Compound; Symmetry; System; Theory; Remark; Density of states within about 0.2 eV of the Fermi energy [states/eV per atom]
Al₆Cu₃Ni; P3m1; -; MS-PBEl; -; 0.263
IrK₂O₄ (001) surface; C2/m; film 5.8 angstroms in thickness; LDA; -; 0.669
Al₂Ir (10-10) surface; P-62m; film 18.4 angstroms in thickness; r²SCAN; -; 0.315
Ag3InSn2; Cmcm; (010) surface, 12.8 Å film; PBEsol; doubtful; 0.352